First-principles data

## SrCoAs (P213)
r²SCAN results
crystallographic density D_x: 5.28 g/cm^3
energy relative to competing phases: 246 meV/atom
cohesive energy (E_coh): 3.75 eV per atom

## monoclinic Sn3Br4F8 (P21/c, #14)
HSE results
calculated minimum direct energy gap: 2.84 eV
calculated energy gap including spin-orbit interaction: 2.74 eV

## cubic Nb15AlC16 (Im-3m, #229)
r²SCAN results
bulk modulus B: 306 GPa

## orthorhombic praseodymium scandate (Pnma, #62)
DD-r2SCANH results
remark: 4f levels left out
difference between the lowest direct and fundamental band gaps (E_dir − E_g) in DD-r2SCANH: 0.00 eV

## orthorhombic KEuF4 (Pnma, #62)
r²SCAN results
crystallographic density D_x: 5.10 g/cm^3
energy relative to competing phases: -10 meV/atom
cohesive energy (E_coh): 4.79 eV per atom

## (11-20)-oriented trigonal MgNi2Ga2 surface (P-3m1, #164)
r²SCAN results
remark: on (11−20), nearest to Ni
ΔE‡_diss from H2(g) (r²SCAN): 0.09 eV

## hexagonal HfZr2WC4 (P63/mmc, #194)
r²SCAN results
G-modulus: 197 GPa
Young's modulus E: 476 GPa

## hexagonal V2Mo4N7 (P63/mcm, #193)
r²SCAN results
crystallographic density D_x: 7.53 g/cm^3
energy relative to competing phases: 105 meV/atom
cohesive energy (E_coh): 5.74 eV per atom
DOS at E_F: 0.18 per eV per atom

## Na2Hf5N6 (R-3m)
r²SCAN results
net magnetization: 0.00 μ_B/atom

## LaZr2RuSb (P4/nmm)
r²SCAN results
average volume per atom: 24.3 Å³ per atom

## KNaBaCu4O8 (Pmmn)
r²SCAN results
average volume per atom: 15.5 Å³ per atom

## tetragonal CuAlSiTe4 (I-4, #82), carriers: holes
HSE06 with spin-orbit coupling where it matters, averaged at 300 K, over all directions results
average hole effective mass (HSE06): 0.51 m₀